Compound	Case	Functional	Remark	Result
splitting of adsorbed SiH3N(C(CH3)(NCH3))(CH3) into surface-bound SiH3 and N,N'-dimethylacetamidinate fragments on the CsCl-type RuSi(110) face terminated by both ruthenium and silicon	Me-amd: N,N'-dimethylacetamidinate	rev-vdW-DF2	it probably has a faster way to split	d(N–Si) at the transition state for the bond being cleaved 2.58 Å; magnitude of the TS imaginary frequency with the slab atoms held fixed 161 cm^-1; net adsorbate charge at the transition state from Bader analysis -0.27 e; zero-point energy correction to the forward activation energy -0.05 eV
dissociation of adsorbed SiF3N(CH3)2 into adsorbed N(CH3)2 and SiF3 on the Si-terminated (112) surface of tetragonal MoSi2	-	rev-vdW-DF2	-	d(N–Si) at the transition state for the bond being cleaved 1.92 Å; magnitude of the TS imaginary frequency with the slab atoms held fixed 72 cm^-1; net adsorbate charge at the transition state from Bader analysis -0.40 e; zero-point energy correction to the forward activation energy -0.01 eV
SiIN(CH3)2* → N(CH3)2* + SiI* on Si-terminated TaSi2(10-12)	-	rev-vdW-DF2	-	d(N–Si) at the transition state for the bond being cleaved 2.78 Å; magnitude of the TS imaginary frequency with the slab atoms held fixed 99 cm^-1; net adsorbate charge at the transition state from Bader analysis -0.94 e; zero-point energy correction to the forward activation energy -0.05 eV
the reaction SiFN(CH3)2* → N(CH3)2* + SiF* on Si-terminated MnP-type RhSi(011) (axes b < a < c)	-	rev-vdW-DF2	-	d(N–Si) at the transition state for the bond being cleaved 2.63 Å; magnitude of the TS imaginary frequency with the slab atoms held fixed 137 cm^-1; net adsorbate charge at the transition state from Bader analysis -0.10 e; zero-point energy correction to the forward activation energy -0.05 eV
SiN(C(CH3)(NCH3))(CH3)_ad → Me-amd_ad + Si_ad at the ruthenium (10-11) surface	Me-amd: N,N'-dimethylacetamidinate	rev-vdW-DF2	-	d(N–Si) at the transition state for the bond being cleaved 2.39 Å; magnitude of the TS imaginary frequency with the slab atoms held fixed 120 cm^-1; net adsorbate charge at the transition state from Bader analysis 0.10 e; zero-point energy correction to the forward activation energy 0.00 eV
the reaction SiH3N(C(CH3)(NCH3))(CH3)* → Me-amd* + SiH3* on Ni/Si-terminated NiSi(111)	Me-amd: N,N'-dimethylacetamidinate	rev-vdW-DF2	it probably has a faster way to split	d(N–Si) at the transition state for the bond being cleaved 2.19 Å; magnitude of the TS imaginary frequency with the slab atoms held fixed 233 cm^-1; net adsorbate charge at the transition state from Bader analysis -1.60 e; zero-point energy correction to the forward activation energy -0.05 eV
the reaction SiN(CH3)2* + H* → HN(CH3)2* + Si* on Si-terminated NiSi2(111)	-	rev-vdW-DF2	the saddle is only one stage's, and another may be higher; DFT didn't follow the whole path	d(N–Si) at the transition state for the bond being cleaved 1.84 Å; d(N–H) at the transition state for the incipient bond 1.44 Å; magnitude of the TS imaginary frequency with the slab atoms held fixed 1009 cm^-1; net adsorbate charge at the transition state from Bader analysis 0.01 e; zero-point energy correction to the forward activation energy -0.06 eV
the reaction SiIN(CH3)2* → N(CH3)2* + SiI* on Si-terminated NbSi2(10-12)	-	rev-vdW-DF2	-	d(N–Si) at the transition state for the bond being cleaved 2.72 Å; magnitude of the TS imaginary frequency with the slab atoms held fixed 121 cm^-1; net adsorbate charge at the transition state from Bader analysis -0.90 e; zero-point energy correction to the forward activation energy -0.05 eV
dissociation of adsorbed SiF2N(CH3)2 into adsorbed N(CH3)2 and SiF2 on the Si-terminated C54 TiSi2(111) surface	-	rev-vdW-DF2	-	d(N–Si) at the transition state for the bond being cleaved 3.02 Å; magnitude of the TS imaginary frequency with the slab atoms held fixed 113 cm^-1; net adsorbate charge at the transition state from Bader analysis -0.86 e; zero-point energy correction to the forward activation energy -0.06 eV
SiIN(CH3)2* → N(CH3)2* + SiI* on Si-terminated Mo3Si(110)	-	rev-vdW-DF2	-	d(N–Si) at the transition state for the bond being cleaved 2.84 Å; magnitude of the TS imaginary frequency with the slab atoms held fixed 116 cm^-1; net adsorbate charge at the transition state from Bader analysis -0.84 e; zero-point energy correction to the forward activation energy -0.06 eV
SiH2N(CH3)2* → N(CH3)2* + SiH2* on Si-terminated Mo5Si3(110)	-	rev-vdW-DF2	-	d(N–Si) at the transition state for the bond being cleaved 2.69 Å; magnitude of the TS imaginary frequency with the slab atoms held fixed 180 cm^-1; net adsorbate charge at the transition state from Bader analysis -0.65 e; zero-point energy correction to the forward activation energy -0.04 eV